First-principles data

At the r2SCAN+U level, F8Ir2Ni [#12] shows a mean electron effective mass of 5.70 electron masses. At the r2SCAN+U+rVV10 level, Br6Cd2Mn [#162] shows a mean electron effective mass of 0.33 electron masses. At the r2SCAN+rVV10 level, Cs3SiTe3 [#12] shows a mean electron effective mass of 0.62 electron masses. At the DFT (r2SCAN) level, Zr3Pd3Bi4 [I-43d] shows a mean electron effective mass of 0.53 electron masses.